[r²SCAN+rVV10] amorphous InGaZnO4 with 6.9 OH per nm², band of the O-H stretch of hydrogen-bonded OH bonded to Ga and In (the higher in wavenumber of 2 such; one mode per cell) at the reacting site after the step O-H* + O-WF5* → (O)2WF4* + HF (earlier: WF6 binds at O-H and loses F as HF), 1.2 nm² cell (remark: such values missed their lab check in r2SCAN+rVV10; one small patch, and a learned potential made the glass; the product may have lower forms; rough for a hydrogen-bonded group): ν_anh (Morse estimate) = 3365 1/cm